Simulation summary

BaSbO2Cl (Cmcm) was studied in r2SCAN+rVV10, where its net magnetic moment μ equals 0.0 Bohr magnetons per atom.
NbRe2Sb (Fm-3m) was studied in r2SCAN+rVV10, where its net magnetic moment μ equals 0.0 Bohr magnetons per atom.
Within r2SCAN meta-GGA, Li5PtO6 (C2/m) is found to have a density ρ of 5.25 g/cc and a cohesive energy of 4.03 eV atom⁻¹.
Within DFT (PBE), LiMn2CuN (P4/mmm) is found to have a net magnetic moment μ of 0.0 Bohr magnetons per atom.